DFT results

Formula, Case, Method, Remark, Shortest Ta–Ta bond length [angstrom], Maximum Ta–Ta bond length [angstrom], Ta–O bond length to the adsorbate [angstrom]
clean Ta(110), "surface Ta atom (bonded to 10 Ta, and to O of the adsorbate; level with the adsorbate-free surface's top heavy atom; one of 2 alike) beside reacted iPrOH (split into C3H7O (on Ta) and H (on Ta)), coverage = 0.81/nm2", r²SCAN+rVV10, other products may be lower, 2.80, 3.30, 2.23